Simulation summary

We ran rev-vdW-DF2 on CH2OH* → HCHO* + H* on Ir(211) and found that its breaking O-H bond distance at the TS is 1.38 Å, its magnitude of the imaginary vibrational wavenumber at the saddle point, slab kept rigid is 1161 1/cm, its Q_ads^TS (Bader, net) is -0.21 e and its ΔZPE‡ (forward) is -0.20 eV.
When cleavage of chlorine from surface-bound SiH2Cl2, with SiH2Cl and Cl both staying adsorbed, on Mo3Si(110) terminated by silicon is calculated with rev-vdW-DF2 (remark: not checked against measurements), the ΔE_rxn (species adsorbed separately) is 0.11 eV.